DFT results

DFT-r2SCAN run on Y4AgSe3 (R-3m) finished: rigidity modulus = 39 GPa, Young's modulus of elasticity = 100 GPa
DFT-r2SCAN run on HfTi2O (Cmmm) finished: E_form = -1.55 eV atom⁻¹
DFT-r2SCAN run on Hf3CoGe3 (No. 12) finished: E_form = -0.66 eV atom⁻¹
r2SCAN+rVV10 run on Ho6RhSb2 (No. 189) finished: bulk modulus B = 73 GPa
DFT-r2SCAN run on PrNi2Bi2 (No. 129), (103) face, non-spin-polarized finished: γ_surf = 0.76 J m⁻²
DFT-r2SCAN run on ScZrMnCo3 (No. 160), (10-11) face finished: γ_surf = 2.19 J m⁻²
r2SCAN+rVV10 run on Mg2P2Se6 (No. 12) finished: interlayer slip barrier per unit area = 1.32 meV/Å^2, barrier height for layer gliding (at the higher-barrier gap where there are two) = 1.32 meV/Å^2
DFT-HSE06 run on zircon ScVO4 finished: minimum site-exchange energy of two unlike atoms = 5.42 eV